{"formula": "copper", "sg": "Fm-3m", "case": "interstitial N paired with V substituting for Cu, 108-site supercell, 4.08 Å apart, sharing 1 host neighbour, N beside 6 Cu", "xc": "RPBE on rescaled r2SCAN geometries", "remark": "not checked against measurements; may not be converged with the k-mesh", "binding energy (positive for attraction) [eV]": 0.023}
{"formula": "Ru", "sg": "P63/mmc", "case": "Al-F pair (Al on Ru's site and F off-centre on a vacant Ru site), 96-site supercell, 3.46 Å apart, on lattice sites 3.79 Å apart, sharing 2 host neighbours, F beside 3 Ru", "xc": "PBEsol on rescaled r2SCAN geometries", "remark": "the same calculation in r2SCAN missed its lab check on indium's pairs in Cu and Ag; may include binding to the vacancy beside F; the interaction reaches far, so further shells and periodic images may matter", "binding energy (positive for attraction) [eV]": -0.034}
{"formula": "one Y atom on free-standing monolayer 1H-MoS2 with Re in place of one Mo", "xc": "RPBE on r2SCAN+rVV10 geometries", "remark": "the same calculation in r2SCAN+rVV10 missed its lab check; a lower state that displaces an atom of the sheet isn't counted", "adsorption energy at the most stable site, relative to the isolated atom (positive = bound) [eV]": 2.41, "relative energy of the deepest site (zero: adatom on pristine sheet) [eV]": -0.61}
{"formula": "Mo", "sg": "Im-3m", "case": "Si-O pair (Si on Mo's site and interstitial O), 108-site supercell, 3.30 Å apart, sharing 2 host neighbours, O beside 4 Mo", "xc": "PBEsol on rescaled r2SCAN geometries", "remark": "not checked against measurements; the interaction reaches far, so further shells and periodic images may matter", "binding energy (positive for attraction) [eV]": 0.143}
{"formula": "one F atom on free-standing graphene with a divacancy rebuilt as three pentagons and three heptagons", "xc": "rev-vdW-DF2 on r2SCAN+rVV10 geometries", "remark": "barely checked against measurements", "Eb (most stable site, vs. free atom, positive when bound) [eV]": 3.15, "adsorption energy vs ½ F2 at the lowest-energy site [eV]": -1.98, "ΔE vs a pristine-sheet adatom (deepest site) [eV]": -1.26}
{"formula": "lone Ta atom on unsupported monolayer 1H-MoS2 with one S vacancy on the upper face, under 4% in-plane biaxial tension", "xc": "r2SCAN+rVV10", "remark": "this method missed its lab check", "adsorption energy at the most stable site, relative to the isolated atom (positive = bound) [eV]": 6.91, "energy at the top of the pass-through barrier, relative to the atom far from the sheet [eV]": -4.66, "relative energy of the deepest site (zero: Ta atom in its bulk) [eV]": 1.40, "energy at the through-sheet saddle point with respect to bulk tantalum [eV]": 3.64, "relative energy of the deepest site (zero: adatom on pristine sheet) [eV]": -3.22, "ΔETS for passing through the sheet (ref. adatom on pristine sheet) [eV]": -0.97}
{"formula": "metallic rhodium", "sg": "Fm-3m", "case": "pair of substitutional manganese atoms on the Rh sublattice, 108-site supercell", "xc": "r²SCAN", "remark": "this method missed its lab check on indium's pairs in Cu and Ag; this functional magnetizes the host in some of these cells, perhaps spuriously", "binding energy Eb in the most energetically favorable arrangement identified (positive values indicate attraction) [eV]": -0.002}
{"formula": "one V atom on free-standing monolayer 1H-MoSe2 with O in place of one Se of the upper face", "xc": "RPBE on r2SCAN+rVV10 geometries", "remark": "the same calculation in r2SCAN+rVV10 missed its lab check; a lower state that displaces an atom of the sheet isn't counted", "adsorption energy at the most stable site, relative to the isolated atom (positive = bound) [eV]": 2.09, "relative energy of the deepest site (zero: adatom on pristine sheet) [eV]": -0.54}